[DFT-r2SCAN] Pt in the symmetric tilt Σ3(112)/[1-10] GB of fcc Rh, substitutional at the most compressed Rh site, one solute per 0.71 nm² (remark: this method missed its lab check): segregation energy relative to a substitutional site in bulk Rh (negative = favorable segregation) = 0.02 eV